Simulation summary

## RuCu (space group Pm-3m)
revTPSS results
average DOS within approximately ±0.2 eV of the Fermi level: 1.318 states/eV per atom
mean magnitude of the group velocity on the Fermi surface: 3.623 10⁵ m/s

## FeCo2Ga (space group Fm-3m), +1.6% biaxial strain in the (001) plane
mBEEF results
average DOS within approximately ±0.2 eV of the Fermi level: 0.392 states/eV per atom
mean magnitude of the group velocity on the Fermi surface: 4.670 10⁵ m/s
degree of spin polarisation around EF: 1.15 %
maximum spin magnetic moment on a single atom: 2.876 μB
E_strain: 5.476 meV atom⁻¹
direction-averaged in-plane stress σip (positive for tension): 4.426 GPa

## VCrFe (space group P4/nmm)
LAK results
remark: doubtful
average DOS within approximately ±0.2 eV of the Fermi level: 0.413 states/eV per atom
degree of spin polarisation around EF: 8.60 %
maximum spin magnetic moment on a single atom: 2.802 μB

## Pt2Cu3 (space group R-3m)
mBEEF results
average DOS within approximately ±0.2 eV of the Fermi level: 0.433 states/eV per atom

## RhCu2Al4 (space group Cmmm), -2% biaxial strain in the (001) plane
PBEsol results
average DOS within approximately ±0.2 eV of the Fermi level: 0.249 states/eV per atom
direction-averaged in-plane stress σip (positive for tension): -5.849 GPa

## V4N (space group Pm-3m), using the Mn4N cell parameters
MS-PBEl results
average DOS within approximately ±0.2 eV of the Fermi level: 1.048 states/eV per atom

## Hf2NbMo3 (space group R-3m), +1% biaxial strain in the (0001) plane
r2SCAN+SOC results
average DOS within approximately ±0.2 eV of the Fermi level: 0.564 states/eV per atom

## BaGa2SnO6 (space group P4/mmm)
PBEsol results
average DOS within approximately ±0.2 eV of the Fermi level: 0.393 states/eV per atom

## Ga5N4P (space group I-4m2), biaxially strained by -0.5% in the (001) plane
WC results
average DOS within approximately ±0.2 eV of the Fermi level: 0.046 states/eV per atom

## B4N3Sb (space group Amm2)
v2-sregTM results
average DOS within approximately ±0.2 eV of the Fermi level: 0.170 states/eV per atom

## Sc2BiSe (space group Pmmn)
PBEsol results
average DOS within approximately ±0.2 eV of the Fermi level: 0.476 states/eV per atom
Voigt–Reuss–Hill shear modulus: 40.78 GPa
isotropic Young's modulus in the Voigt–Reuss–Hill (VRH) scheme: 103.6 GPa
ν (Hill average): 0.270
polycrystalline longitudinal sound velocity: 4.343 km/s
polycrystalline shear wave velocity: 2.437 km/s

## ZnLa2C2 (space group I4/mmm)
PBEsol results
average DOS within approximately ±0.2 eV of the Fermi level: 0.312 states/eV per atom

## CuSn6Sb2 (space group P-62m)
revTPSS results
remark: doubtful
average DOS within approximately ±0.2 eV of the Fermi level: 0.465 states/eV per atom

## Ti4CrMoPt2 (space group P4/mmm)
vdW-DF-C09 results
average DOS within approximately ±0.2 eV of the Fermi level: 0.710 states/eV per atom

## Fe2CoNi5 (space group Pmmm)
PBEsol results
average DOS within approximately ±0.2 eV of the Fermi level: 0.667 states/eV per atom
degree of spin polarisation around EF: -54.31 %
maximum spin magnetic moment on a single atom: 2.757 μB

## Cr5Cu (space group P4/mmm)
BLYP results
average DOS within approximately ±0.2 eV of the Fermi level: 1.032 states/eV per atom